Computed values

Ti5Mn4Ag in P4/mmm by r2SCAN meta-GGA → magnon energy bandwidth 402 meV
Li₂HfO₃ (lithium hafnate) in C2/c, no. 15, Nb(Hf) by r²SCAN with HSE06 band edges → emission bandwidth at 300 K for hole capture by a center of charge 0 0.75 eV
BaSr3F8 in Pm-3m, S on F's site, in the growth that favours it most by r²SCAN with HSE06 band edges (remark: further charges may be stable) → energy of formation for net charge +1 with the electron chemical potential at the VBM -0.23 eV
Zr4CoAu in P4/mmm by r2SCAN meta-GGA → Au quadrupolar coupling magnitude 242 MHz, highest zero-field quadrupole resonance frequency of the Au nuclei 121 MHz
4H-aluminum nitride, Al(N), Wyckoff position 2a (0, 0, 0.31) by r²SCAN with HSE06 band edges (remark: further charges may be stable) → ε(4+/3+) − Ev 1.82 eV, Ec − ε(4+/3+) 3.48 eV, Ec − ε(2+/+) 2.04 eV
ZnMn₂O₆ in P-31m, no. 162 by r²SCAN+U → elastic stiffness C44 19.6 GPa
Ba2LuNbO6 in Fm-3m, holes by HSE06 + spin-orbit coupling → thermopower at 600 K for a doping level of 1e+18 cm⁻³ 833 μV/K, thermopower at 600 K for a doping level of 1e+19 cm⁻³ 635 μV/K, thermopower at 600 K for a doping level of 1e+20 cm⁻³ 437 μV/K, thermopower at 600 K for a doping level of 1e+21 cm⁻³ 240 μV/K
Fe3Co in P21/m by r²SCAN + spin-orbit coupling → Co orbital moment for magnetization along [3 0 −4] 0.077 μ_B, mL(Co) with the spin axis along [1 0 0.07] 0.073 μ_B
PtCu₄Au₄ in I4/mmm, no. 139, 197Au Mössbauer spectroscopy by r2SCAN meta-GGA → electric quadrupole splitting at the gold nucleus -0.93 mm/s, electric field gradient Vzz at Au -8.81 ×10²¹ V/m², EFG asymmetry parameter η at the Au site 0.06
Hf₆MnSn₂ in P-62m, no. 189 by r2SCAN meta-GGA → magnetic Curie temperature 279 K, spin-wave stiffness constant D 390 meV Å², exchange stiffness 2.2 pJ/m
Ti₄FeRh in P4/mmm, no. 123 by r2SCAN meta-GGA → logarithmic volume derivative of the magnetic moment 19.4, inverse volume compressibility 140 GPa
Ca₈AuGa₂ in C2/m, no. 12, 197Au Mössbauer spectroscopy by r2SCAN meta-GGA → electric quadrupole splitting at the gold nucleus 1.18 mm/s, electric field gradient Vzz at Au 10.7 ×10²¹ V/m², EFG asymmetry parameter η at the Au site 0.47
Zn4MnTe4Se in I-4 by r²SCAN + spin-orbit coupling → m_orb(Mn) for M ∥ c 0.024 μ_B, orbital moment per Mn atom (M ∥ a) 0.024 μ_B
Bi₁₂SnO₂₀ in I23, no. 197, Al(Sn), defect formation energy minimized over growth conditions by r²SCAN with HSE06 band edges (remark: further charges may be stable) → ΔHf (EF = E_VBM + Eg/2) -0.13 eV
HfZr₂Ir₂In₃ in Amm2, no. 38 by r2SCAN meta-GGA → electric field gradient Vzz at Ir 25.0 ×10²¹ V/m², EFG asymmetry parameter η at the Ir site 0.05, Ir quadrupolar coupling magnitude 493 MHz, highest zero-field quadrupole resonance frequency of the Ir nuclei 246 MHz
ordered Ge₀.₁₈₇₅Si₀.₈₁₂₅ in P1, no. 1 by r²SCAN + spin-orbit coupling (remark: The undoped crystal's own electrons and holes change the coefficient by 10 μV/K or more up to 10¹⁹ per cm³ at 900 K, and the second set's often at heavier doping and lower temperature too. Those values hang on the gap, and on giving electrons and holes the same relaxation time. r2SCAN usually makes a gap too narrow. HSE06 gives these bands a gap of 1.06 eV) → intrinsic thermopower at 900 K with a scattering rate proportional to the density of states 83 μV/K
FeRuIr₂ in I4/mmm, no. 139 by r2SCAN meta-GGA → EFG asymmetry parameter η at the Fe site 0.14, electric field gradient Vzz at Ru -0.63 ×10²¹ V/m², EFG asymmetry parameter η at the Ru site 0.46, Ru quadrupolar coupling magnitude 7.05 MHz, highest zero-field quadrupole resonance frequency of the Ru nuclei 2.04 MHz
a-Fe₆₈Co₁₁B₂₁ by r2SCAN meta-GGA (remark: a learned potential made the glass) → Young's modulus 168.556 GPa
a-Ti₀.₇Sm₀.₃O₁.₈₅/4H-SiC gate stack by r²SCAN with hybrid band edges (remark: a learned potential made the glass; this method failed a lab check: barrier for electrons; 4f levels left out) → conduction-band offset (Ti₀.₇Sm₀.₃O₁.₈₅ minus 4H-SiC) -0.184 eV
Mn₂AlSi in Pmmm, no. 47 by r²SCAN + spin-orbit coupling → Mn orbital moment for magnetization along the b axis 0.016 μ_B, m_orb(Mn) for M ∥ c 0.020 μ_B
Cd₂SnSiAs₄ in I-42m, no. 121 by HSE06 + spin-orbit coupling → intrinsic σ/τ at 300 K 0.11 ×10¹⁸ per Ω m s, intrinsic σ/τ at 600 K 0.67 ×10¹⁸ per Ω m s, intrinsic σ/τ at 900 K 1.9 ×10¹⁸ per Ω m s
MgFeP₄O₁₂ in C2/c, no. 15, calculated at 300 K by r²SCAN+U → upper cut-off frequency enclosing 50% of the integrated spectral thermal conductivity κ(ω) for 100 nm grains 71 cm-1, upper cut-off frequency enclosing 90% of the integrated spectral thermal conductivity κ(ω) for 100 nm grains 259 cm-1
Zr₂PtGa₈ in P4/mmm, no. 123 by r2SCAN meta-GGA → electric field gradient Vzz at Pt 10.0 ×10²¹ V/m², EFG asymmetry parameter η at the Pt site 0.00
Rb3UF7 in Cm by r²SCAN+U → square root of the a-axis mean-square displacement of Rb at 298 K 0.144 angstrom, rms displacement of Rb along the b axis at 298 K 0.157 angstrom, square root of the c-axis mean-square displacement (MSD) of Rb at 298 K 0.160 angstrom, square root of the a-axis mean-square displacement of U at 298 K 0.113 angstrom, rms displacement of U along the b axis at 298 K 0.127 angstrom, square root of the c-axis mean-square displacement (MSD) of U at 298 K 0.122 angstrom
CrIrPt₂ in P4/mmm, no. 123, 193Ir Mössbauer spectroscopy by r2SCAN meta-GGA → electric quadrupole splitting at the iridium nucleus -0.55 mm/s, electric field gradient Vzz at Ir -3.59 ×10²¹ V/m², EFG asymmetry parameter η at the Ir site 0.00
Y₃Cu₂Au in P4/mmm, no. 123 by r2SCAN meta-GGA → Au quadrupolar coupling magnitude 93.7 MHz, highest zero-field quadrupole resonance frequency of the Au nuclei 46.8 MHz
Ba₄SrAu₂O₈ in I4/mmm, no. 139, 197Au Mössbauer spectroscopy by r2SCAN meta-GGA → electric quadrupole splitting at the gold nucleus 1.94 mm/s, electric field gradient Vzz at Au 18.3 ×10²¹ V/m², EFG asymmetry parameter η at the Au site 0.00
PdCr₆S₈ in R-3, no. 148 by r²SCAN + spin-orbit coupling → m_orb(Cr) for M ∥ c -0.013 μ_B, orbital moment per Cr atom (M ∥ a) -0.014 μ_B
Zr₄PdAu in Cmmm, no. 65 by r2SCAN meta-GGA → electric field gradient Vzz at Au -19.7 ×10²¹ V/m², EFG asymmetry parameter η at the Au site 0.08
MnGa₄O₈ in C2/m, no. 12 by r²SCAN+U → magnetic Curie temperature 19 K, exchange stiffness 0.09 pJ/m
CaMnBi₂ in P4/nmm, no. 129 by r²SCAN + spin-orbit coupling → magnetocrystalline anisotropy constant 1.51 MJ/m³, MAE 1.0 meV per magnetic atom
Ba₄Fe₂PtO₁₀ in Cmce, no. 64 by r²SCAN + spin-orbit coupling → magnetocrystalline anisotropy constant 0.40 MJ/m³, MAE 0.31 meV per magnetic atom, anisotropy field Ba 2.7 T, magnetic hardness parameter √(K/(μ₀M_s²)) 1.89, theoretical (BH)_max 28 kJ/m³